Calculated properties

| crystal | case | method | remark | binding energy of occupied level 11 (counted from the highest, with levels of like energy grouped) [eV] | binding energy of occupied level 12 (counted from the highest, with levels of like energy grouped) [eV] | binding energy of occupied level 13 (counted from the highest, with levels of like energy grouped) [eV] |
|---|---|---|---|---|---|---|
| gaseous BH3(SMe2) | name: (dimethyl sulfide)trihydridoboron | G0W0@ωB97X-D3(BJ)//ωB97X-D3(BJ) | not checked against measurements | 21.0 | 23.7 | 26.2 |